First-principles data

CrGaTl2F6 (Pmmn, no. 59); r2SCAN+U; magnetisation 0.20 T
Zn4Au3Rh (P4/mmm, no. 123); r2SCAN; plasma frequency 6.77 eV; rms Fermi velocity 10.5 ×10⁵ m/s; resistivity times mean free path 11.8 ×10⁻¹⁶ Ω m²; lowest plasma frequency 5.74 eV; highest plasma frequency 7.24 eV; resistivity times mean free path along best axis 10.2 ×10⁻¹⁶ Ω m²